First-principles data

r2SCAN run on V_O + N near the interface of a-HfO2 on a-InGaZn4O7, a-InGaZn4O7 side of interface 1, d = 1.8 Å (remark: one site in one model; the glass itself may hold the carrier; includes a wider rearrangement of the stack; the same calculation in HSE06 missed its lab check) finished: (+4/+3) charge transition level above the a-InGaZn4O7 VBM = 0.72 eV, (+3/-1) charge transition level above the a-InGaZn4O7 VBM = 1.25 eV